crystal & case & functional & remark & ionization energy (IE) from the bulk VBM to the higher of the two faces' vacuum levels [eV] & ionisation energy I from bulk E$_v$ at the face with lower E$_{vac}$ [eV] \\
\hline
freestanding (010)-oriented ZrO$_2$ thin film 6 cation layers thick, cut from the ferroelectric orthorhombic Pca2_1 phase & c as the polar axis, uptake of 2 HF per surface in a 27 Å² cell & r²SCAN+rVV10 & the same calculation in HSE06 missed its lab check; sensitive to the arrangement of H; the k-mesh can miss a band edge & 7.28 & 7.13 \\